Computed values

crystal	symmetry	case	theory	result
KZnAs	P6₃/mmc	temperature: 300	DFT (r2SCAN)	largest principal value of the r2SCAN BTE lattice thermal conductivity tensor at 300 K 5.29 W/m·K; r2SCAN-BTE orientationally averaged lattice thermal conductivity at 300 K in the isotopically pure limit 4.09 W/m·K; 4ph scattering rate Γ_4ph normalised by the total rate for heat-carrying modes at 300 K (BTE with r2SCAN force constants) 16.5 %; Λ_50 at 300 K (phonon BTE, r2SCAN) 25.0 nm; κ_lat along the a axis at 300 K from the phonon Boltzmann equation in r2SCAN 5.29 W/m·K; κ_lat,b (300 K, BTE, r2SCAN) 5.29 W/m·K
TlMn₂O₅	Pbam	temperature: 300	Boltzmann equation in PET-OMat, on a structure that the potential relaxed and DFT didn't	average lattice thermal conductivity at 300 K from the Boltzmann transport equation with a machine-learned potential 2.68 W/m·K; MLIP-BTE lattice thermal conductivity κ_L in the best-conducting direction at 300 K 3.52 W/m·K; lattice contribution to the thermal conductivity at 300 K, minimized over direction (Boltzmann equation, ML interatomic potential) 2.09 W/m·K; ratio of maximum to minimum directional lattice thermal conductivity at 300 K from the Boltzmann transport equation with a machine learning interatomic potential 1.68; directionally averaged lattice thermal conductivity κ_L of the isotopically pure crystal at 300 K from the phonon BTE with an ML potential 2.68 W/m·K; mean ratio of phonon linewidth to phonon frequency at 300 K from the Boltzmann equation with MLIP force constants 2.54 %
ZnBe₃Te₄	P4̄3m	-	r2SCAN+rVV10	compression modulus 59 GPa
barium zincate	Pbca	-	r2SCAN+rVV10	enthalpy of formation -2.23 eV atom⁻¹
Ag₃Hg (111)	Pm3̄m	-	DFT (r2SCAN)	surface energy 0.75 J/m²
Ca3SbO	Pm-3m	-	DFT (r2SCAN)	total magnetic moment per atom 0.00 μ_B/atom
ZrRhAs	F4̄3m	carriers: holes	PBEsol, with HSE06's band energies	mobility of holes along the most favourable axis, computed using full matrix elements 240 cm²/(V s); p-type weighted mobility μ_p(m_d*/m_0)^(3/2) 180 cm²/(V s); momentum relaxation time τ_m for holes 69 fs; magnitude of the thermoelectric power α for hole doping of 10¹⁸ cm⁻³ within that model 430 μV/K; percentage of hole resistivity due to acoustic phonon scattering (rounded to the nearest 5%) 10 %; density of states effective mass m*_d of holes from HSE06 bands 0.81 m₀
trifluorosulfonium tetrafluoroborate	R3m	-	r2SCAN+rVV10	elastic shear modulus 6 GPa; E 17 GPa
dreyerite (bismuth orthovanadate)	-	-	DFT (r2SCAN)	dn_avg/dP 5.32 10⁻³ per GPa; max. stress optical coefficient (SOC) 36.7 per TPa; maximum acousto-optic figure of merit M_2 for longitudinal waves 9.47 10⁻¹⁵ s³/kg; maximum Brillouin figure of merit n⁷p²/(ρv) 453 10⁻⁹ m² s/kg
TlCuO₂	R3̄m	-	r2SCAN+U	enthalpy of formation -0.73 eV atom⁻¹
MoZn₂Al	I4/mmm	-	DFT-PBEsol	enthalpy of formation -0.05 eV atom⁻¹
Mg₃PdP₂	P4̄m2	-	DFT (r2SCAN)	volume 18.0 Å³ per atom
Y₂NbN₃	P6₃/mmc	-	hybrid DFT (HSE06)	calculated VBM–CBM gap 0.10 eV
Mn₃Ni₂Rh (101̄0)	P3̄m1	-	DFT (r2SCAN)	workfunction 4.07 eV
ScOsGe (101̄1)	P6̄2m	-	DFT (r2SCAN)	surface energy 2.04 J/m²
Ba₆Gd₂Te₃O₁₈	P3̄	temperature: 300	hybrid DFT (HSE06)	four-phonon scattering fraction for heat-carrying phonons at 300 K (BTE, HSE06) 17.0 %; Λ at κ_cum/κ_L = 0.5 (HSE06 phonon BTE, 300 K) 5.2 nm